Computed values

When P_Mg in calcium titanate-type MgAl2O4 (16.7% P doping) is calculated with DFT-r2SCAN, the total spin magnetic moment of the cell is 1 μ_B and the highest spin magnetic moment among all atomic sites is 0.268 μ_B. We ran MACE-MPA-0 (machine-learned potential) on CoPt2Ni3 (Cm, no. 8) and found that its softest optical mode frequency at q = 0 (negative if unstable) is 94.71 1/cm. We ran AM05 on Al_Ga in MgPd2Ga (P63/mmc, no. 194) (1 of 8 replaced) and found that its density of electronic states g(E) within roughly 0.4 eV on either side of the Fermi level is 0.390 states/eV per atom. We ran DFT-HSE06 on Pb_Ge in antiperovskite Ca3GeN (1 of 8 replaced) and found that its density of electronic states g(E) within roughly 0.4 eV on either side of the Fermi level is 0.537 states/eV per atom. We ran r2SCAN+rVV10 on a two-dimensional crystal of WMo2Se3Te3 (remark: doubtful) and found that its valence band maximum below the vacuum level is 5.06 eV. When Cd substituting for Ga in SrPtGa (P-6m2) (1 in 8) is calculated with DFT-PBEsol (remark: doubtful), the energy of substitution is 0.66 eV. We ran r2SCAN-L on MnFe2PtCo2 (P2/m, no. 10) and found that its magnetic moment is 2.29 μB/atom. We ran PET-OMat-S (machine-learned potential) on the (11-20) surface of Sc2ZrN2 (R-3m, no. 166) (film thickness 6.4 Å) and found that its surface energy is 1.68 J/m². We ran DFT-HSE06 on the (1 0 0) surface of Na2CrO4 (I-42m, no. 121) (film thickness 5.5 Å) and found that its E_vac − E_CBM is 2.70 eV. When Hf2Ta4NbC7 (I4mm, no. 107) is calculated with DFT-PBEsol, the bulk modulus is 313 GPa. We ran DFT-PBEsol on the (0 1 0) surface of LuNi (Pnma, no. 62) (film thickness 8.0 Å) and found that its surface energy is 1.61 J/m². When the (0 1 0) surface of CsLiCdO2 (P-1, no. 2) (film thickness 5.6 Å) is calculated with HSEsol, the valence band maximum below the vacuum level is 4.39 eV. We ran HSE06+D3(BJ) on neutral v_S (site 4 of 5) in TiMo3S5Se3 (Cm, no. 8) (supercell of 24 atoms) and found that its density of electronic states g(E) within roughly 0.4 eV on either side of the Fermi level is 0.168 states/eV per atom. We ran DFT-PBEsol on HfMo3 (Immm, no. 71) and found that its calculated band gap is 0.00 eV. When the (10-10) surface of IrGa2 (P-62m, no. 189) (film thickness 18.4 Å) is calculated with GAM (remark: doubtful: it includes the strain energy of another functional's geometry), the surface energy is 1.46 J/m². When W_Cu in L21 TiCu2Al (1 of 16 replaced) is calculated with SOGGA, the energy of substitution is 1.21 eV.